First-principles data

- AlIr2SiSr2 (space group P4mm), -4.5% (001) biaxial strain, out-of-plane dimension fixed: MACE-MPA-0 (machine-learned potential) strain energy E_s 51.76 meV/atom, ⟨σ_∥⟩ (tension positive) -8.344 GPa
- Pd3Si2 (space group R-3m), +1.2% biaxial strain parallel to (0001): MACE-MPA-0 (machine-learned potential) strain energy E_s 1.699 meV/atom, ⟨σ_∥⟩ (tension positive) 1.502 GPa
- InSiTe3 (space group P-31m), +2.4% biaxial strain parallel to (0001): rVV10 strain energy E_s 9.090 meV/atom, ⟨σ_∥⟩ (tension positive) 1.814 GPa
- Mo2SSe2Te (space group R3m), -2.4% biaxial strain parallel to (0001): r²SCAN+D3(BJ)-ATM strain energy E_s 17.27 meV/atom, ⟨σ_∥⟩ (tension positive) -5.661 GPa
- PbSe2 (space group I4/mcm), +1.5% (001) biaxial strain, out-of-plane dimension fixed: DFT-LDA strain energy E_s 4.912 meV/atom, ⟨σ_∥⟩ (tension positive) 2.000 GPa
- ordered Ga0.5Al0.5Sb (space group P3m1), under uniaxial strain of +2% in the [0001] direction, other dimensions fixed: r²SCAN strain energy E_s 4.153 meV/atom, uniaxial stress σ (positive in tension) 2.296 GPa
- YScAlN3 (space group P3m1), +1.6% uniaxial strain along [1-100], other dimensions held: r²SCAN strain energy E_s 3.114 meV/atom, uniaxial stress σ (positive in tension) 5.707 GPa
- B3 BeS, -1% biaxial strain parallel to (110): PET-MAD-S 1.6 (machine-learned potential) strain energy E_s 1.943 meV/atom, ⟨σ_∥⟩ (tension positive) -2.231 GPa
- HgK2Se4Si (space group I-42m), [001] axis strained uniaxially by +1.2%: GGA-PBEsol strain energy E_s 0.814 meV/atom, uniaxial stress σ (positive in tension) 0.819 GPa
- beta-Li3Sb, [110]–[001] shear strain: +1.2%: r²SCAN strain energy E_s 0.398 meV/atom, shear stress component 0.607 GPa
- Al3CuNbTa (space group R3m), [1-100] axis strained uniaxially by -2%: r²SCAN strain energy E_s 5.929 meV/atom, uniaxial stress σ (positive in tension) -6.413 GPa
- NaAlAsH (space group P63mc), -1% uniaxial strain along [11-20]: WC strain energy E_s 0.538 meV/atom, uniaxial stress σ (positive in tension) -0.868 GPa
- ordered Ge0.625Si0.375 (space group R3m), under uniaxial strain of +2.4% in the [11-20] direction, other dimensions fixed: r²SCAN strain energy E_s 6.390 meV/atom, uniaxial stress σ (positive in tension) 3.844 GPa
- Cd2S3Se2Zn3 (space group Imm2), +3% biaxial strain parallel to (010): r²SCAN strain energy E_s 14.60 meV/atom, ⟨σ_∥⟩ (tension positive) 3.333 GPa
- Ca2SSe2Sn (space group Imm2), +2.25% biaxial strain parallel to (001): MACE-MPA-0 (machine-learned potential) strain energy E_s 7.129 meV/atom, ⟨σ_∥⟩ (tension positive) 1.882 GPa
- Bi3SbS4Br4 (space group P1), +2.4% biaxial strain in the (100) plane, other dimensions held: rVV10 strain energy E_s 6.491 meV/atom, ⟨σ_∥⟩ (tension positive) 1.391 GPa